DFT results

When MgIn2Te4 (β-Cu2HgI4 type, I-42m) is measured, the density is 5.39 g/cm³. When MgIn2Te4 (I-4, No. 82) is calculated with r2SCAN+rVV10, the density ρ is 5.15 g/cm^3, the decomposition energy (negative if stable) is -11 meV/atom and the cohesive energy per atom is 3.05 eV atom⁻¹.

We ran HSE06+D3 on BiSbOSe2 (C2/m) and found that its formation energy per atom is -0.67 eV atom⁻¹.

When the Fe3Pt(001) surface (Immm, No. 71) is calculated with r2SCAN, the specific surface energy is 2.10 J m-2.

We ran r2SCAN+rVV10 on InGaAl2Sb4 (P-42m, No. 111) and found that its bulk modulus is 54 GPa.